Simulation summary

* TiMo2 [P-3m1, trigonal], (11-20) surface plane, 8.8 Å thick film: EAM (force field) surface energy γ 1.9 J m-2
* TaPt2S2Se4 [Cm]: HSE12 near-Fermi-level density of states (DOS, window half-width ≈ 0.4 eV) 0.289 states/eV per atom
* chalcopyrite CuInS2 [I-42d], Ru substituting for In, 1 in 8: r2SCAN+D3(BJ) ΔE_sub 2.1 eV
* Ir2Ni5Ga [Fmmm, orthorhombic], (110) surface plane, 8.3 Å thick film: DFT-HSE06 near-Fermi-level density of states (DOS, window half-width ≈ 0.2 eV) 0.621 states/eV per atom
* HfZr2Ti3N6 [P2/m, monoclinic], substitutional boron impurity at the nitrogen site (BN) (next to 4 Ti and 2 Zr), 1 out of 12: MACE-MPA-0 (machine-learned potential) ΔE_sub 1.5 eV
* Cr2TeO6, (001)-oriented slab, about 9 Å thick, with sulfur in place of the outermost oxygen: PBEsol+DMFT long-time d-shell moment in the paramagnet (maximum over sites) 2.916 μB, max. instantaneous d moment 3.067 μB
* TaNi2AlGe2 [I4mm, tetragonal]: DFT-PBEsol formation energy per atom -0.2 eV per atom
* Ca2ScPd3As4 [P-4m2, tetragonal], substitutional lutetium impurity at the scandium site (LuSc), 1 out of 4: rev-vdW-DF2 near-Fermi-level density of states (DOS, window half-width ≈ 0.4 eV) 0.381 states/eV per atom
* L12 scandium trialuminide [Pm-3m, cubic], neutral scandium-on-aluminum antisite defect (ScAl), 32 atoms per supercell: DFT-r2SCAN average displacement of first-nearest-neighbor atoms away from the defect site 0.037 Å, largest host-atom relaxation distance 0.077 Å
* InNiGe [F-43m, cubic]: optB86b-vdW near-Fermi-level density of states (DOS, window half-width ≈ 0.4 eV) 0.377 states/eV per atom
* BaAl2S4 (barium thioaluminate) [P4/nbm, tetragonal]: SevenNet-l3i5+D3(BJ) (machine-learned potential) Voigt–Reuss–Hill shear modulus 17.83 GPa, E_VRH 45.43 GPa, elastic stiffness constant C11 52.93 GPa, elastic stiffness constant C12 17.58 GPa, elastic stiffness constant C13 19.55 GPa, elastic stiffness constant C33 92.50 GPa
* Al4PAsSb2 [P3m1], neutral Al vacancy (next to 3 P and 1 Sb), 32-atom cell: PBEsol0 (remark: doubtful) total magnetization of the cell 0.500 μB, largest atomic spin magnetic moment 0.147 μB
* AlSbSe4 [C2/m, monoclinic], neutral antimony-site vacancy (VSb), 36-site supercell, all Δμ = 0 relative to the elemental phases: HSE06+D3(BJ) (remark: doubtful: it includes the strain energy of another functional's geometry) E_f 3.1 eV
* La2TaN3O [Immm, orthorhombic]: DFT-PBEsol (remark: doubtful: the gap is so narrow that the bands may be inverted) harmonic mean of the directional hole effective masses 0.365 m_e
* Sr2SnSb2 [P4/mbm, tetragonal], (100) surface plane, 12.3 Å thick film: DFT-r2SCAN (remark: doubtful) WF 2.9 eV
* Ti3HfCN3 [Amm2, orthorhombic], neutral carbon interstitial (C_{i}), 32-site supercell, all Δμ = 0 relative to the elemental phases: DFT-PBEsol E_f 5.2 eV
* Mg2Hg2Te3Se [Pm, monoclinic]: PET-OMAD-S (machine-learned potential) volume per atom 32 A^3/atom
* gamma-Nb4N3 [I4/mmm]: LDA (VWN) near-Fermi-level density of states (DOS, window half-width ≈ 0.4 eV) 0.406 states/eV per atom
* Ba4Ga3Ge [Pmm2], neutral Ba vacancy (next to 8 Ba, 3 Ga and 4 Ge), 32-atom cell: DFT-r2SCAN near-Fermi-level density of states (DOS, window half-width ≈ 0.4 eV) 0.782 states/eV per atom
* Rb3Mn2Br7 [I4/mmm], (001) surface, 13.6 Å film: DFT-HSE06 (remark: not the ground state) surface energy γ 0.1 J m-2
* SnBr2 (tin(II) bromide) [P6_3/m, hexagonal], (10-10) surface plane, 14.3 Å thick film: DFT (LDA) VBM depth below vacuum 6.5 eV
* CsMgTlCl6 [P312]: DFT-PBEsol (remark: doubtful) computed width of the largest electronic gap close to E_F 3.062 eV
* B1 neodymium nitride, (110) surface plane, 3.5 Å thick film: DFT-HSE06 (remark: doubtful) electron affinity 1.3 eV
* Mn2Fe5Co [I4/mmm], Au substituting for Co, 1 in 4: DFT-r2SCAN near-Fermi-level density of states (DOS, window half-width ≈ 0.4 eV) 0.751 states/eV per atom, electron spin polarization in an energy window around E_F -50.93 %, total magnetization of the cell 86.72 μB, largest atomic spin magnetic moment 3.500 μB